Calculated properties

* GaPSiSe (space group P3m1): rev-vdW-DF2 lowest zone-center optical phonon frequency (negative if imaginary) 78.48 cm⁻¹
* WRu₃N₄ (space group P3m1): AM05 D(E) averaged from about 0.2 eV below to about 0.2 eV above E_F 0.584 states/eV per atom
* Ba₂GaSbO₆ (space group Fm3̄m): DFT-LDA volume 12.7 Å³/atom
* Cu₃Al (space group I4/mmm): DFT (PBEsol) enthalpy of formation -0.20 eV atom⁻¹ [observed: Cu3Al (phase not stated): formation enthalpy -16.8 kcal/mol, or -0.182 eV/atom (298 K)]
* Ac₄Se₃STe₂ (space group Cm), +0.5% uniaxial strain parallel to [010]: DFT (r2SCAN) strain-induced change in total energy 0.112 meV atom⁻¹, stress along the uniaxial loading direction (positive for tension) 0.206 GPa
* Zr₃TiPb₂O₄ (space group Amm2): DFT (PBEsol) (remark: doubtful) bulk modulus B_0 107 GPa
* Mg₆Si₂N (space group Fm3̄m): DFT-LDA D(E) averaged from about 0.2 eV below to about 0.2 eV above E_F 0.426 states/eV per atom
* YTa₂Rh₃ (space group P4/mmm): HSEsol (remark: without LO-TO splitting) highest-frequency Γ mode without LO–TO splitting 186 cm⁻¹
* LiCN (space group Pnma): DFT (PBEsol) (remark: without LO-TO splitting) highest-frequency Γ mode without LO–TO splitting 2127 cm⁻¹
* Ag₂CaGeCl₆ (space group R3): hybrid DFT (HSE06) calculated lowest direct bandgap 4.647 eV, hole conductivity effective mass (directional harmonic mean) 2.428 mₑ
* VTi₂SiC₄ (space group P3m1): HSE12s volume 11.7 Å³/atom
* Ta₈ZrNb₃ (space group C2/m): DFT (PBEsol) bulk modulus B_0 186 GPa